First-principles data

According to HSE06 ΔSCF on r²SCAN+rVV10 geometries, an N atom (in a molecule with no bond to the surface; bonded to 2 C and Si; accepting an H bond from O) of intact adsorbed SiMe3(NMe2) on (101)-oriented α-cristobalite SiO₂ with a single-silanol surface concentration of 4.9 × 10¹⁴ cm⁻² (coverage 0.61 per nm²) (remark: not checked against measurements) has a N 1s core-level shift (CLS) from the N site with 2 C and one Si as nearest neighbors in an isolated DMATMS molecule of 0.63 eV. At the HSE06 (relaxed in HSE06) level, a pair of H atoms in an O vacancy of amorphous InGaZnO₄ (cooling rate 3 K/ps) (Fermi level at the conduction band minimum, against ½O2 and ½H2) (remark: a learned potential made the glass; not checked against measurements) shows a formation energy standard deviation among defect sites, charge +2 of 0.45 eV and a formation energy standard deviation among defect sites, charge 0 of 0.47 eV. According to r²SCAN+rVV10, one N2 molecule in a-Si₃N₄ (at one cell's lowest site, centred 2.63 Å from the nearest atom of the undisturbed glass, closest contact N to N 2.55 Å) (remark: not checked against measurements; a learned potential made the glass; for the intact gas, which may also react with the glass) has a solution energy E_sol (gas-phase reference, negative = bound) of 1.02 eV and a zero-point vibrational energy (ZPVE) correction to the solution energy of 0.07 eV. At the r²SCAN on r²SCAN+rVV10 geometries level, reacted CF2 (turned into CHF2 (with H from the slab, on Ru)) on (0001) surface of ruthenium with every fcc hollow occupied by one hydrogen atom (coverage 0.99 per nm²) (remark: other products may be lower) shows a work function Φ of the adsorbate/substrate system of 5.24 eV. According to r²SCAN molecular dynamics, one impact of a neutral 25 eV Ar atom on adsorbate-free monoclinic HfO₂(1̄11) (incident along the normal, on a line that passes 0.80 Å from O 1.2 Å below the top and 1.59 Å from Hf 1.2 Å below the top, slab at 0 K, depths below the host's highest atom, negative above it) (remark: one trajectory, not a mean) has a projectile depth at 1.2 fs of -2.92 Å, a projectile depth at 7.1 fs of -2.27 Å, a projectile depth at 13 fs of -1.62 Å, a projectile depth at 19 fs of -0.97 Å, a projectile depth at 25.3 fs of -0.33 Å and a projectile depth at 33.5 fs of 0.24 Å.